Simulation summary

Crystal	Space group	Functional	Site-averaged ACBN0 Hubbard correction U for the p manifold of the anion with the highest electronegativity [eV]
tetragonal MnO<sub>2</sub>	I4/m	PBEsol with ACBN0's U's	5.8